DFT results

Calculations on SrLaGa8 (C2/m) (+1.5% biaxial strain in the (001) plane) with r²SCAN yield a distance from gallium to the furthest atom in its first coordination sphere of 2.642 angstrom.

Calculations on Ga2Pd2PtLa (Cmmm) (under biaxial strain of -3.6% in the (010) plane) with r²SCAN (remark: doubtful) yield a distance from gallium to the furthest atom in its first coordination sphere of 2.567 angstrom.

With r²SCAN, we obtain for BiSn4Ga2As (Aem2) (under biaxial strain of +1.2% in the (001) plane) a distance from gallium to the furthest atom in its first coordination sphere of 2.697 angstrom and an out-of-plane strain normal to (001) of -1.183 %.

Calculations on Ga4AgCuAs2Te4 (C222) with HSE yield a distance from gallium to the furthest atom in its first coordination sphere of 2.641 angstrom.

With HSE, we obtain for Ga3In5P4As4 (Cm) (under biaxial strain of +0.5% in the (010) plane) a distance from gallium to the furthest atom in its first coordination sphere of 2.508 angstrom and an out-of-plane strain normal to (010) of -0.287 %.

With HSE, we obtain for Al8Ga2P4Sb5As (C2) (under biaxial strain of -1% in the (001) plane) a distance from gallium to the furthest atom in its first coordination sphere of 2.603 angstrom and an out-of-plane strain normal to (001) of 0.909 %.

Calculations on Ga4InCu2 (C2/m) (under biaxial strain of -3% in the (100) plane) with r²SCAN yield a distance from gallium to the furthest atom in its first coordination sphere of 3.121 angstrom and an out-of-plane strain normal to (100) of 3.018 %.

Calculations on Ga2ZnS2TeSe (P1) (ε_[001] = -0.8%, uniaxial) with HSE yield a distance from gallium to the furthest atom in its first coordination sphere of 2.602 angstrom and an average Poisson strain of 0.214 %.